First-principles data

When TlI-type SnS (-1% (100) biaxial strain) is calculated with MACE-MPA-0+D3(BJ) (machine-learned potential), the energy relative to the unstrained cell is 0.741 meV/atom and the mean in-plane stress, positive in tension is -0.528 GPa.
When trigonal CoCuAl3 [P3m1] ((11-20) biaxial strain, ε∥ = +2%, ε⊥ = 0) is calculated with EAM (force field), the energy relative to the unstrained cell is 6.642 meV/atom and the mean in-plane stress, positive in tension is 3.133 GPa.
When a sheet of Sb2S3 (+2.4% uniaxial strain along a shortest lattice vector) is calculated with DFT (PBE), the energy relative to the unstrained cell is 3.296 meV/atom and the uniaxial stress, positive in tension is 1.660 N/m.
When monoclinic ordered Ga0.5Al1.5O3 [Cm] (-0.75% (001) biaxial strain) is calculated with PET-MAD-S 1.6 (machine-learned potential), the energy relative to the unstrained cell is 1.381 meV/atom and the mean in-plane stress, positive in tension is -3.069 GPa.
When tetragonal BaMnSb2 [I4/mmm] (+1.2% (001) biaxial strain) is calculated with MACE-MPA-0 (machine-learned potential) (remark: not the ground state), the energy relative to the unstrained cell is 1.603 meV/atom and the mean in-plane stress, positive in tension is 0.688 GPa.
We ran PET-OMat-S (machine-learned potential) on rhombohedral BiFeO3 [R3c] (-1% (0001) biaxial strain) (remark: not the ground state) and found that its energy relative to the unstrained cell is 2.368 meV/atom and its mean in-plane stress, positive in tension is -2.961 GPa.
When hcp Zr ((10-10) biaxial strain, ε∥ = +3%, ε⊥ = 0) is calculated with EAM (force field), the energy relative to the unstrained cell is 34.31 meV/atom and the mean in-plane stress, positive in tension is 8.176 GPa.
We ran r2SCAN meta-GGA on a sheet of GaSe (+1.5% uniaxial strain along a shortest lattice vector, other dimensions held) and found that its energy relative to the unstrained cell is 1.561 meV/atom, its uniaxial stress, positive in tension is 1.176 N/m and its hole mass (harmonic mean over directions) is 2.599 m_e.
When orthorhombic InGa2P3 [Imm2] (+1% (001) biaxial strain) is calculated with GFN1-xTB (tight binding), the energy relative to the unstrained cell is 1.440 meV/atom and the mean in-plane stress, positive in tension is 0.993 GPa.
We ran PET-OMat-S (machine-learned potential) on orthorhombic ordered TiGa0.5Al0.5 [Cmmm] (-1.5% (100) biaxial strain) and found that its energy relative to the unstrained cell is 4.477 meV/atom and its mean in-plane stress, positive in tension is -3.000 GPa.
When fluorite-type CoSi2 [Fm-3m] (+1.5% (001) biaxial strain) is calculated with GFN1-xTB (tight binding), the energy relative to the unstrained cell is 3.128 meV/atom and the mean in-plane stress, positive in tension is 2.400 GPa.
We ran GFN1-xTB (tight binding) on a 2D sheet of ordered W0.5Mo0.5S2 (uniaxially strained by +1% along a shortest lattice vector) and found that its energy relative to the unstrained cell is 0.888 meV/atom and its uniaxial stress, positive in tension is 0.922 N/m.